PdSn4 [P3121], (01-12) surface by r²SCAN -> work function φ 4.29 eV
Cs2ZnHfS4 [Fddd] by HSE06 -> calculated min. direct gap 4.33 eV